* clean ruthenium (0001) versus OH-terminated amorphous SiO₂ (4.1 OH/nm²), initial uptake of (diisopropylamino)silane after the inhibitor aniline (100 Pa; a layer with a one-molecule gap in each cell wherever it stays), precursor supplied at 10 Pa: transition-state theory on rev-vdW-DF2//r²SCAN+rVV10 (no better than guessing on published processes) (remark: this method missed its lab check on sticking probabilities; first steps on ideal surfaces, not a film's selectivity; one patch of a glass that a learned potential made; the reference surface relaxed to a lower form; the slab has a lower form; this approach missed its lab check on selectivity; uptake on Ru(0001) may be too high) log10 of the uptake rate on Ru(0001) over that on SiO2 (150 °C) 0.1, log10 of the uptake rate on Ru(0001) over that on SiO2 (250 °C) 1.0, log10 of the uptake rate on Ru(0001) over that on SiO2 (350 °C) 1.9